{"formula": "the gas-phase ion-pair formation e⁻ + BHFCl → BHCl⁺ + F⁻ + e⁻", "xc": "PBE0-D3(BJ)//ωB97X-D3(BJ)", "remark": "not checked against measurements", "0 K thermochemical threshold energy [eV]": 11.53}
{"formula": "gas-phase dissociative electron attachment e⁻ + InH2(NHMe) → InH2⁻ + NHMe", "xc": "r2SCAN-D4//ωB97X-D3(BJ)", "remark": "not checked against measurements", "0 K thermochemical threshold energy [eV]": 1.42}
{"formula": "inelastic electron–SnH2Br collision yielding the anion Br⁻ and a SnH2⁺ cation made of loosely bound fragments in the gas phase", "xc": "PBE0-D3(BJ)//ωB97X-D3(BJ)", "remark": "not checked against measurements", "0 K thermochemical threshold energy [eV]": 6.92}
{"formula": "dissociative ionization of gaseous W(CO)3(PH3) to W(CO)2(PH3)⁺ + CO + 2e⁻ by electron impact", "xc": "PBE0-D3(BJ)//ωB97X-D3(BJ)", "remark": "not checked against measurements; a ground state's spin is unsure", "0 K thermochemical threshold energy [eV]": 9.66}
{"formula": "gas-phase dissociative electron attachment e⁻ + Ru(EtCp)2 → Ru(EtCp) + EtCp⁻", "xc": "PBE0-D3(BJ)//ωB97X-D3(BJ)", "remark": "not checked against measurements", "0 K thermochemical threshold energy [eV]": 4.24}
{"formula": "electron ionization of gaseous CaH with loss of a neutral hydrogen atom to leave Ca⁺ + 2e⁻", "xc": "r2SCAN-D4//ωB97X-D3(BJ)", "remark": "not checked against measurements", "0 K thermochemical threshold energy [eV]": 7.88}
{"formula": "PF3⁻ formation from gaseous IrH(PF3) by electron-induced ion-pair dissociation, leaving IrH⁺", "xc": "B2GP-PLYP-D3(BJ)//ωB97X-D3(BJ)", "remark": "not checked against measurements; includes a large, rough spin-orbit shift", "0 K thermochemical threshold energy [eV]": 11.71}
{"formula": "gas-phase dissociative ionization e⁻ + SiF(OMe)2 → Si(OMe)2⁺ + F + 2 e⁻", "xc": "PBE0-D3(BJ)//ωB97X-D3(BJ)", "remark": "not checked against measurements", "0 K thermochemical threshold energy [eV]": 12.95}
{"formula": "electron-attachment-induced cleavage of vapor-phase HfO(OH) into neutral Hf(OH) and the atomic oxygen anion", "xc": "r2SCAN-D4//ωB97X-D3(BJ)", "remark": "not checked against measurements", "0 K thermochemical threshold energy [eV]": 6.26}
{"formula": "gas-phase dissociative electron attachment e⁻ + GeMe3(OAc) → GeMe2(OAc) + CH3⁻", "xc": "r2SCAN-D4//ωB97X-D3(BJ)", "remark": "not checked against measurements", "0 K thermochemical threshold energy [eV]": 3.33}
{"formula": "TeOCl2⁺ + O + 2e⁻ channel in electron ionization of gaseous TeO2Cl2", "xc": "r2SCAN-D4//ωB97X-D3(BJ)", "remark": "not checked against measurements", "0 K thermochemical threshold energy [eV]": 12.33}
{"formula": "dissociative ionization of gaseous Sn(NH2)3 to Sn(NH2)2⁺ + NH2 + 2e⁻ by electron impact", "xc": "r2SCAN-D4//ωB97X-D3(BJ)", "remark": "not checked against measurements", "0 K thermochemical threshold energy [eV]": 9.58}